Task: estimate the PBEsol+DMFT result for Au substituting for Pt (site 3 of 4) in MnFe4Pt4Ni (P4mm) (12.5% Au) (remark: not the ground state).
Answer: largest lasting moment of a d shell in the paramagnet 3.734 μB and largest instantaneous moment of a d shell 3.863 μB

Q: What does PBEsol give for BaVF6 (R-3m)?
A: The largest spin moment on one atom is 0.815 μB.

Q: What does PBEsol give for the (001) face of Ca3TaN3 (Cmcm, no. 63) (12.7 Å thick)?
A: The surface energy is 0.83 J/m2.

Q: What does HISS+SOC give for NaAuC2 (P4/mmm, no. 123)?
A: The calculated widest gap near the Fermi level is 2.002 eV and the calculated gap between filled and empty levels is 2.002 eV.

Q: What does LDA give for the (110) face of HgGeSe (Pmn2_1, no. 31) (16.6 Å thick)?
A: The ionization potential is 4.74 eV.

Task: estimate the v2-sregTM result for a (0001) film of Au3Sb2 (about 8 Å thick, with Pt for the outermost Au).
Answer: work function 4.66 eV

Q: What does r2SCAN give for Ca2NiO4 (Fd-3m)?
A: The volume is 13.3 Å³/atom.

Task: estimate the HSEsol result for a (110) slab of Au2Al (thickness ≈ 8 Å, Ga substituted for the outermost Al).
Answer: work function 4.68 eV

Task: estimate the OFR2 result for a neutral Cd monovacancy (site 2 of 2) in Cd3SnS4 (P4/mmm, no. 123) (cell size N_atoms = 32).
Answer: density of states within about 0.4 eV of the Fermi level 0.182 states/eV per atom

Q: What does r2SCAN give for the (100) surface of CaMn4Ge6 (I-42m) (9.5 Å film)?
A: The density of states within about 0.2 eV of the Fermi level is 0.616 states/eV per atom, the spin polarisation near the Fermi level is -22.63 % and the largest spin moment on one atom is 3.825 μB.

Task: estimate the HSE06 result for neutral Al on the Zn site in Ir2ZnAl (P4/mmm, no. 123) (cell size N_atoms = 32).
Answer: density of states within about 0.4 eV of the Fermi level 0.176 states/eV per atom

Task: estimate the rev-vdW-DF2 result for Ba4Ca5Se3Te6 (C2, no. 5) (remark: doubtful: it includes the strain energy of another functional's geometry).
Answer: energy of mixing from Ca3SeTe2 and Ba3SeTe2 in the P-3m1 structure 56.68 meV/atom

Q: What does HSE06 give for HfRh6Si4 (P-6m2, no. 187)?
A: The density of states within about 0.4 eV of the Fermi level is 0.276 states/eV per atom.

Q: What does SOGGA give for Zn substituting for Mg (12-fold site) in Mg8YAg4 (C2/m) (1 in 16)?
A: The density of states within about 0.4 eV of the Fermi level is 0.485 states/eV per atom.

Task: estimate the PBEsol+DMFT result for HfTi2N2 (Immm, no. 71).
Answer: largest lasting moment of a d shell in the paramagnet 0.084 μB, largest instantaneous moment of a d shell 1.505 μB and mass enhancement of the quasiparticles 1.143

Task: estimate the LDA result for Ge4Se3Te (P21/m).
Answer: electron effective mass 0.22 m_e

Task: estimate the HISS result for the (11-20) surface of K2AgCoH6 (P-3m1) (8.4 Å film).
Answer: calculated band gap 3.39 eV

Q: What does PBEsol+DMFT give for MnHgC4N4Se4 (I-4, no. 82)?
A: The largest lasting moment of a d shell in the paramagnet is 4.646 μB and the largest instantaneous moment of a d shell is 4.686 μB.

Q: What does optB86b-vdW give for a neutral Ir-on-Ga antisite in Zr4IrGa (P4/mcc) (24-atom cell, from the pure elements) (remark: doubtful: it includes the strain energy of another functional's geometry)?
A: The formation energy is -0.54 eV.

Task: estimate the PBEsol result for a Lu substitutional on Y in YIr2GaSi (P4/nmm, no. 129) (1 of 8 replaced).
Answer: substitution energy 0.15 eV

Q: What does SCAN+rVV10 give for the (100) face of ordered PbS0.8Se0.2 (I4/m, no. 87) (9.4 Å thick)?
A: The electron affinity is 3.49 eV.

Task: estimate the MVS result for the (11-20) face of MgAu2ZnAl (P3m1, no. 156) (8.9 Å thick).
Answer: work function 4.29 eV

Task: estimate the r2SCAN result for Ca2RhAgN (P4/mmm, no. 123).
Answer: density of states within about 0.4 eV of the Fermi level 0.366 states/eV per atom, shear modulus (Hill average) 42.90 GPa, Young's modulus (Hill average) 109.5 GPa, elastic constant C11 126.0 GPa, elastic constant C12 23.69 GPa and elastic constant C13 48.69 GPa

Task: estimate the N12 result for neutral Sb on the Nb site (site 2 of 5) in TaNb12Sb3 (Pmmm, no. 47) (relative to the pure elements, supercell of 32 atoms) (remark: doubtful: it includes the strain energy of another functional's geometry).
Answer: formation energy 1.30 eV